- Mg2SeTe [P4/mmm]: HSE06 theoretical min. direct gap 1.668 eV
- Ga5Sb3N6As2 [P3m1], on the lattice of Ga5Al3N6As2: PBEsol mean density of states in a window of roughly ±0.4 eV centred on EF 0.182 states/eV per atom
- Ag5PdSn2 [I4/mmm]: PBEsol (remark: doubtful: the cell and its end members may not have kept one structure) excess enthalpy over a mechanical mixture of Pm-3m Pd3Sn and Pm-3m Ag3Sn 5.614 meV/atom
- Ta3TiSi2 [Fmm2], +0.5% biaxial strain in the (001) plane: HSEsol theoretical E_gap 0.0 eV
- SrHfO3 [R-3]: HSE06 theoretical E_gap 6.2 eV; vs expt.: SrHfO3 (cubic perovskite, Pm-3m): band gap = 6.1 eV
- GaAuPdHf [F-43m]: r2SCAN mean density of states in a window of roughly ±0.2 eV centred on EF 0.381 states/eV per atom, average Fermi velocity 6.810 10⁵ m/s, direction-averaged ωp 5.413 eV, ρ0λ averaged over transport directions 12.42 10⁻¹⁶ Ω m²
- In2Al3N5 [R3m]: DSH+SOC theoretical min. direct gap 2.502 eV
- Sn2ScLiO6 [R3], -2.4% uniaxial strain along [0001]: PET-OMat-S (machine-learned potential) E(ε) − E(0) 3.577 meV/atom, uniaxial stress (+ tensile, − compressive) -3.926 GPa
- Tl3NbO4 [Imm2], at 4 GPa: r2SCAN cell volume per atom 19 Å^3/atom
- Zr3Te2Se [R32]: HSE06 bulk elastic modulus 112 GPa
- Au2Ca2PSb [P3m1], at 1 GPa: r2SCAN lowest q = 0 optical phonon frequency ν_opt (minus sign if imaginary) 51.73 1/cm
- CaBaF2 [C2/m]: r2SCAN+SOC cell volume per atom 26 Å^3/atom
- BiInK2Cl6 [R3]: r2SCAN ε(0) 18
- Sr2H2BrI [P4mm]: PBEsol+D3(BJ) (remark: doubtful) me* 0.48 m_0
- IrRu3 [P6_3/mmc]: OFR2 cell volume per atom 14 Å^3/atom
- AgPtTa6 [Pm-3]: mBEEF E_f -0.1 eV/atom